Computed values

With BLYP, we obtain for uranium tetraboride in No. 127 a spin moment of uranium of 1.23 μB. With vdW-DF-cx, we obtain for uranium diarsenide in No. 129 a spin moment of uranium of 1.40 μB. In the lab, UAs2 (P4/nmm) shows an ordered moment of 1.6 μB (for U, 4.2 K). Calculations on UAl3 in Pm-3m with MS2 yield a spin moment of uranium of 2.09 μB. With SCAN, we obtain for URu2Si2 in No. 139 a spin moment of uranium of 2.21 μB. In experiments on it, the ordered moment is 0.03 μB (for U, low temperature ordered moment). With r2SCAN+rVV10, we obtain for UN in Fm-3m a spin moment of uranium of 1.50 μB. Experimentally, UN (Fm-3m) has an ordered moment of 0.75 μB (for U). With vdW-DF3-opt2, we obtain for tetragonal triuranium silicide a spin moment of uranium of 0.00 μB. With DFT-r2SCAN, we obtain for uranium monoxide in No. 225 a spin moment of uranium of 1.69 μB. With r2SCAN+D4, we obtain for AlB2-type uranium diboride a spin moment of uranium of 0.99 μB.